Crystal, Space group, Case, Theory, Remark, Result
Si3Sn, #160, -, SevenNet-0 (machine-learned potential), -, mean atomic volume 23.5 Å3/atom
MgO2Zn, #115, "+2.4% equibiaxial strain in (001), other strain components zero", rigid-ion Morse (force field), -, total energy per atom referenced to zero strain 11.09 meV per atom; mean in-plane normal stress in the tension-positive convention 5.922 GPa
O6Sn2TiZr, #25, -1.5% [010] uniaxial strain, DFT-r2SCAN, -, computed smallest valence-to-conduction band gap at the same k-point 1.802 eV
Pt2SSe3, #12, -, PBE+D3(BJ), -, heat of formation -0.39 eV atom⁻¹
Pb2BiTaS6, C2/m, -, RPBE, -, heat of formation -0.61 eV atom⁻¹
AlAsGaP, #25, "(010) biaxial strain, ε = -2.4%", DFT-r2SCAN, -, cell parameter a 3.841 Å; unit cell dimension b 3.994 Å; unit-cell parameter c 10.87 Å; calculated density 4.035 g cm⁻³; ⟨dNN⟩ 2.368 Å; minimum first-shell distance around As 2.402 Å
N3TiW2, #139, -, DFT-PBE, -, heat of formation -0.47 eV atom⁻¹
Ga2Al2Sb3As, R3m, +1% biaxial strain in the (11-20) plane, DFT-HSE06, doubtful: it includes the strain energy of another functional's geometry, total energy per atom referenced to zero strain 7.548 meV per atom